Computed values

compound	case	theory	remark	change in adsorption energy relative to the clean surface (positive = weaker binding) [eV]
Si-precovered Mo(110) (10.7 Si per nm²) with adsorbed MoBr4	1.12 nm² cell	r²SCAN+rVV10//rev-vdW-DF2	the same calculation in rev-vdW-DF2 missed its lab check on clean surfaces; an adsorbed state may be short-lived; it may split as it lands; the clean surface was searched harder than the layer	4.05
Al(CH3)3 adsorbed on Ru(10-15) already carrying 7.4 CH3 adsorbates per square nanometre	1.35 nm² cell	rev-vdW-DF2	this method missed its lab check on clean surfaces; a bond is so stretched that an adsorbate may be little more than its pieces; the layer rearranges into a higher form than its reference, and a lower one may exist; an adsorbed state may be short-lived; it may split as it lands	1.51
Rh(Me-amd)(CO)2 adsorbed on Rh(111) precovered with 7.6 CO per nm²	1.57 nm² cell, Me-amd: N,N'-dimethylacetamidinate	optB88-vdW//rev-vdW-DF2	the same calculation in rev-vdW-DF2 missed its lab check on clean surfaces; a ligand is bound by another atom than usual	0.91
NH3 adsorbed on Ir(111) precovered with 2.5 Me-amd per nm²	1.61 nm² cell, Me-amd: N,N'-dimethylacetamidinate	RPBE//rev-vdW-DF2	the same calculation in rev-vdW-DF2 missed its lab check on clean surfaces; the clean surface's cell may differ in width	0.53
SiHCl3 adsorbed on the Ni/Si-terminated (111) surface of NiSi precovered with 1.3 iPr-amd per nm²	1.54 nm² cell, iPr-amd: N,N'-diisopropylacetamidinate	optB88-vdW//rev-vdW-DF2	the same calculation in rev-vdW-DF2 missed its lab check on clean surfaces; the clean surface's cell may differ in width	-0.16